DFT results

cubic Na3SbO3 (No. 217) / r²SCAN / density 3.74 g/cm³ / cohesive energy 3.74 eV/atom
hexagonal calcium gold arsenide CaAuAs (No. 194) / r²SCAN / density 7.72 g/cm³ / energy above competing phases -122 meV/atom / cohesive energy 3.78 eV/atom / states at Fermi level 0.03 per eV per atom